| Compound | System | Theory | Remark | Result |
|---|---|---|---|---|
| amorphous In-Ga oxide (In:Ga = 1:1) | O atom (bonded to 1 In and 2 Ga; 2.49 Å from the defect) at an O vacancy with one H 2.1 Å away (charge -1; as H on metal; the missing O was bonded to 1 In and 2 Ga; the metals nearest to the vacant site are Ga at 1.4 Å, In at 1.7 Å, Ga at 2.5 Å, Ga at 3.4 Å and Ga at 3.4 Å) | r²SCAN | such values missed their lab check; a learned potential made the glass; the structure isn't a minimum in HSE06; metals trap two of the electrons, and in HSE06 such forms are almost never as stable as charge +1 | C_Q (e²qQ/h) of ¹⁷O 5.91 MHz; EFG asymmetry parameter η 0.19 |
| amorphous In-Ga-Zn-O (In:Ga:Zn = 3:2:1) | O atom (bonded to 3 In and 1 Ga; 3.84 Å from the defect) at an O vacancy holding one H (charge -1; as H on metal; the missing O was bonded to 1 In, 1 Ga and 1 Zn; nearest metals In at 1.7 Å, Ga at 1.8 Å, Ga at 2.7 Å, Ga at 3.1 Å and In at 3.7 Å) | LAK on r²SCAN geometries | such values missed their lab check; a learned potential made the glass; metals trap two of the electrons, and in HSE06 such forms are almost never as stable as charge +1; includes a lasting rearrangement of the glass | C_Q (e²qQ/h) of ¹⁷O -1.93 MHz |
| amorphous InGaO_x (In/Ga = 2/1) | O atom (bonded to 2 In and 1 Ga; 3.09 Å from the defect) at interstitial H (charge -1; as H on metal; nearest metals In at 1.8 Å, In at 2.3 Å, Ga at 2.5 Å, In at 3.2 Å and Ga at 3.5 Å) | r²SCAN | such values missed their lab check; a learned potential made the glass; usually not the lowest form at this charge | C_Q (e²qQ/h) of ¹⁷O 4.84 MHz; EFG asymmetry parameter η 0.56 |
| amorphous InZnO_x (In/Zn = 1/1) | O atom (bonded to 3 In and 1 Zn; 2.92 Å from the defect) at an O vacancy holding one H (charge +1; as H on metal; the missing O was bonded to 2 In and 2 Zn; nearest metals Zn at 1.9 Å, In at 2.1 Å, Zn at 2.6 Å, In at 3.0 Å and In at 3.6 Å) | LAK on r²SCAN geometries | such values missed their lab check; a learned potential made the glass | C_Q (e²qQ/h) of ¹⁷O -3.27 MHz |
| amorphous In-Ga-Zn oxide (In:Ga:Zn = 5:1:3) | O atom (bonded to 2 In and 2 Zn; 2.80 Å from the defect) at interstitial H (charge -1; as a hydroxyl; nearest metals In at 2.5 Å, In at 2.5 Å, Zn at 2.5 Å, In at 2.6 Å and In at 2.7 Å) | HSE06 on r²SCAN geometries | such values missed their lab check; a learned potential made the glass; it may ionize in a larger cell; metals trap two of the electrons, and in HSE06 such forms are almost never as stable as charge +1; includes a lasting rearrangement of the glass | C_Q (e²qQ/h) of ¹⁷O 3.00 MHz |
| amorphous In-Ga-Zn-O (In:Ga:Zn = 2:1:3) | O atom (bonded to 1 In, 1 Ga and 2 Zn; 3.03 Å from the defect) at an O vacancy holding two H (charge +2; as one H on metal and a hydroxyl; the missing O was bonded to 2 In and 2 Zn; nearest metals In at 2.1 Å, In at 2.2 Å, Zn at 2.6 Å, Zn at 3.1 Å and Zn at 3.2 Å) | HSE06 on r²SCAN geometries | such values missed their lab check; a learned potential made the glass | C_Q (e²qQ/h) of ¹⁷O 2.16 MHz |
| amorphous Ga-Zn oxide (Ga:Zn = 5:1) | O atom (bonded to 1 Ga and 2 Zn; 3.07 Å from the defect) at interstitial H (charge +1; as a hydroxyl; nearest metals Ga at 2.3 Å, Zn at 2.3 Å, Ga at 2.6 Å, Ga at 2.7 Å and Ga at 2.8 Å) | r²SCAN | such values missed their lab check; a learned potential made the glass; includes a lasting rearrangement of the glass | C_Q (e²qQ/h) of ¹⁷O 5.55 MHz; EFG asymmetry parameter η 0.53 |
| amorphous In-Ga-Zn oxide (In:Ga:Zn = 1:3:6) | O atom (bonded to 1 In, 1 Ga and 1 Zn; 3.35 Å from the defect) at an O vacancy holding two H (charge +2; as one H on metal and a hydroxyl; the missing O was bonded to 3 In and 1 Zn; nearest metals In at 2.2 Å, In at 2.4 Å, Zn at 2.5 Å, In at 3.1 Å and In at 3.2 Å) | HSE06 on r²SCAN geometries | such values missed their lab check; a learned potential made the glass | C_Q (e²qQ/h) of ¹⁷O 4.59 MHz |
| amorphous Ga-Zn oxide (Ga:Zn = 1:5) | O atom (bonded to 1 Ga and 3 Zn; 3.96 Å from the defect) at an O vacancy (charge +2; the missing O was bonded to 4 Zn; nearest metals Zn at 2.1 Å, Zn at 2.6 Å, Zn at 2.7 Å, Zn at 2.8 Å and Zn at 3.4 Å) | r²SCAN | such values missed their lab check; a learned potential made the glass | C_Q (e²qQ/h) of ¹⁷O 2.55 MHz; EFG asymmetry parameter η 0.79 |
| amorphous In-Ga oxide (In:Ga = 1:2) | O atom (bonded to 4 In; 3.66 Å from the defect) at interstitial H (charge -1; as a hydroxyl; nearest metals In at 2.5 Å, In at 2.5 Å, Ga at 2.5 Å, Ga at 2.6 Å and In at 2.6 Å) | HSE06 on r²SCAN geometries | such values missed their lab check; a learned potential made the glass; metals trap two of the electrons, and in HSE06 such forms are almost never as stable as charge +1 | C_Q (e²qQ/h) of ¹⁷O 3.21 MHz |
| amorphous In-Ga-Zn-O (In:Ga:Zn = 10:1:1) | O atom (bonded to 4 In; to 3 In without the defect; 2.98 Å from the defect) at an O vacancy holding two H (charge +2; as one H on metal and a hydroxyl; the missing O was bonded to 2 In and 1 Ga; nearest metals Ga at 1.8 Å, In at 2.0 Å, In at 2.3 Å, In at 3.2 Å and In at 3.5 Å) | r²SCAN | such values missed their lab check; a learned potential made the glass | C_Q (e²qQ/h) of ¹⁷O -1.95 MHz; EFG asymmetry parameter η 0.66 |
| amorphous In-Zn oxide (In:Zn = 2:1) | O atom (neighbours Zn at 1.91 Å (which has 5 O), Zn at 1.92 Å (4 O), In at 2.24 Å (4 O); 3.1 Å from the defect) at an O vacancy (charge 0; the missing O was bonded to 3 In; nearest metals In at 1.3 Å, In at 1.7 Å, In at 3.4 Å, Zn at 3.5 Å and In at 3.5 Å) | HSE06 on r²SCAN geometries | such values missed their lab check; a learned potential made the glass; the structure isn't a minimum in HSE06; it may ionize in a larger cell; includes a lasting rearrangement of the glass | C_Q (e²qQ/h) of ¹⁷O 2.73 MHz; EFG asymmetry parameter η 0.32 |
| amorphous In-Ga-Zn-O (In:Ga:Zn = 3:1:1) | O atom (bonded to 4 In at 2.05 to 2.53 Å), pristine structure from quench run 7 | r²SCAN with semicore states | such values missed their lab check; a learned potential made the glass | C_Q (e²qQ/h) of ¹⁷O -2.39 MHz |
| amorphous In-Ga-Zn oxide (In:Ga:Zn = 2:3:1) | O atom (bonded to 1 In, 1 Ga and 1 Zn; 3.97 Å from the defect) at an O vacancy (charge 0; the missing O was bonded to 1 In and 2 Ga; nearest metals In at 1.3 Å, Ga at 1.8 Å, Ga at 2.4 Å, In at 3.3 Å and Zn at 3.5 Å) | LAK on r²SCAN geometries | such values missed their lab check; a learned potential made the glass | C_Q (e²qQ/h) of ¹⁷O 4.65 MHz |
| InGaZnO4 (amorphous) | O atom (bonded to 4 Zn; 2.78 Å from the defect) at an O vacancy with one H 4.0 Å away (charge -1; as H on metal; the missing O was bonded to 1 In, 1 Ga and 1 Zn; the metals nearest to the vacant site are Ga at 1.4 Å, In at 1.7 Å, Zn at 2.2 Å, Zn at 3.3 Å and In at 3.5 Å) | r²SCAN | such values missed their lab check; a learned potential made the glass; metals trap two of the electrons, and in HSE06 such forms are almost never as stable as charge +1 | C_Q (e²qQ/h) of ¹⁷O 2.62 MHz; EFG asymmetry parameter η 0.63 |
| amorphous Ga-Zn oxide (Ga:Zn = 2:1) | O atom (bonded to 3 Ga; 3.12 Å from the defect) at an O vacancy with one H 2.8 Å away (charge -1; as H on metal; the missing O was bonded to 2 Ga and 1 Zn; the metals nearest to the vacant site are Ga at 1.5 Å, Ga at 1.5 Å, Zn at 2.6 Å, Ga at 3.5 Å and Zn at 3.5 Å) | HSE06 on r²SCAN geometries | such values missed their lab check; a learned potential made the glass; metals trap two of the electrons | C_Q (e²qQ/h) of ¹⁷O 6.31 MHz |
| amorphous In-Ga-Zn-O (In:Ga:Zn = 1:2:1) | O atom (bonded to 1 In, 1 Ga and 1 Zn at 1.84 to 2.05 Å), pristine structure from quench run 6 | r²SCAN with semicore states | such values missed their lab check; a learned potential made the glass | C_Q (e²qQ/h) of ¹⁷O 5.32 MHz |
| amorphous In-Ga-Zn-O (In:Ga:Zn = 2:1:2) | O atom (bonded to 2 In and 1 Ga; 3.44 Å from the defect) at interstitial H (charge -1; as a hydroxyl; nearest metals Ga at 2.3 Å, Ga at 2.5 Å, Ga at 2.6 Å, Zn at 2.6 Å and In at 2.6 Å) | r²SCAN | such values missed their lab check; a learned potential made the glass; metals trap two of the electrons, and in HSE06 such forms are almost never as stable as charge +1; includes a lasting rearrangement of the glass | C_Q (e²qQ/h) of ¹⁷O 4.91 MHz; EFG asymmetry parameter η 0.36 |
| amorphous GaZnO_x (Ga/Zn = 1/2) | O atom (bonded to 1 Ga and 2 Zn at 1.83 to 2.00 Å), pristine structure from quench run 6 | r²SCAN with semicore states | such values missed their lab check; a learned potential made the glass | C_Q (e²qQ/h) of ¹⁷O 4.86 MHz |
| amorphous In-Zn oxide (In:Zn = 1:2) | O atom (bonded to 4 Zn; to 5 Zn without the defect; 3.21 Å from the defect) at interstitial H (charge -1; as a hydroxyl; nearest metals Zn at 2.2 Å, Zn at 2.2 Å, Zn at 2.6 Å, In at 2.7 Å and In at 2.9 Å) | HSE06 on r²SCAN geometries | such values missed their lab check; a learned potential made the glass; it may ionize in a larger cell; metals trap two of the electrons, and in HSE06 such forms are almost never as stable as charge +1 | C_Q (e²qQ/h) of ¹⁷O 2.61 MHz |
| amorphous In-Ga oxide (In:Ga = 1:5) | O atom (bonded to 3 Ga at 1.85 to 1.95 Å), defect-free, quenched sample 3 | LAK on r²SCAN geometries | such values missed their lab check; a learned potential made the glass | C_Q (e²qQ/h) of ¹⁷O 6.95 MHz |
| amorphous GaZnO_x (Ga/Zn = 1/1) | O atom (bonded to 1 Ga and 3 Zn at 1.88 to 2.27 Å), pristine structure from quench run 5 | r²SCAN with semicore states | such values missed their lab check; a learned potential made the glass | C_Q (e²qQ/h) of ¹⁷O -3.76 MHz |
| amorphous InZnO_x (In/Zn = 5/1) | O atom (bonded to 4 In; 3.33 Å from the defect) at an O vacancy holding one H (charge +1; as H on metal; the missing O was bonded to 2 In and 1 Zn; nearest metals Zn at 1.9 Å, In at 2.2 Å, In at 2.6 Å, Zn at 2.7 Å and In at 3.3 Å) | HSE06 on r²SCAN geometries | such values missed their lab check; a learned potential made the glass; includes a lasting rearrangement of the glass | C_Q (e²qQ/h) of ¹⁷O -3.88 MHz |
| amorphous In-Ga-Zn-O (In:Ga:Zn = 1:1:2) | O atom (bonded to 1 In and 2 Ga; 2.58 Å from the defect) at an O vacancy (charge 0; the missing O was bonded to 1 In, 1 Ga and 2 Zn; nearest metals Ga at 1.6 Å, In at 1.6 Å, Zn at 2.7 Å, Zn at 2.9 Å and Ga at 3.1 Å) | HSE06 on r²SCAN geometries | such values missed their lab check; a learned potential made the glass | C_Q (e²qQ/h) of ¹⁷O 6.40 MHz |